DFT results

According to DFT (PBEsol), Si5GeSn4 (space group R3m) (at 1 GPa) has a lowest optical phonon frequency at Γ (imaginary shown as negative) of 36.96 1/cm.